formula  space group  functional  result
K2Se2Zn  Ibam  r2SCAN  calculated density 3.40 g/cm^3; energy relative to competing phases -48 meV per atom; atomisation energy per atom 2.88 eV per atom
F5Na2Pd  C2/c  r2SCAN+rVV10  shear modulus of elasticity 13 GPa; modulus of elasticity in tension 35 GPa